- NbNi6Sn (P4/mmm): LDA theoretical E_gap 0.00 eV
- 27R-silicon carbide: PBEsol lowest ω_opt(Γ) (< 0 if imaginary) 98.39 cm^-1